DFT results

- self-trapped holes (a peroxide at charge +2) in amorphous InGaZnO4 (cooled at 3 K/ps), on atoms within a few Å of an O site at the top of the valence band, originally bonded to Ga at 1.86 Å, Zn at 1.88 Å, In at 2.10 Å, Zn at 2.15 Å: r2SCAN meta-GGA (remark: a learned potential made the glass; not checked against measurements, and a related check on crystals missed; a single hole may be bound too weakly; one site in one model; the holes would rather be in the valence band) E_CBM - E(+/0) 1.50 eV, E(+/0) - E_VBM -0.02 eV